DFT results

Within r2SCAN meta-GGA, monoclinic Cs5K3S2Se2 [Cm] is found to have a mean distance from Cs to its 4 nearest neighbours of 3.512 Å and a mean distance from K to its 4 nearest neighbours of 3.457 Å.